Calculated properties

Al₂AsN (P4/mmm), -3% [100] uniaxial strain by DFT-LDA -> length of lattice vector c 4.730 angstrom, density ρ 4.517 g/cm^3, mean nearest-neighbour (NN) spacing 2.357 angstrom, shortest N–X distance (X in the first shell) 2.357 angstrom, maximum first-shell N–neighbour separation r_max 2.365 angstrom, mean ε_trans 0.795 %
TaVC₂ (P6̄), -2.4% (112̄0) biaxial strain by DFT (PBE) -> length of lattice vector c 5.742 angstrom, density ρ 9.742 g/cm^3, mean nearest-neighbour (NN) spacing 2.051 angstrom, shortest Ta–X distance (X in the first shell) 2.108 angstrom, maximum first-shell Ta–neighbour separation r_max 2.224 angstrom, (112̄0) out-of-plane strain 4.027 %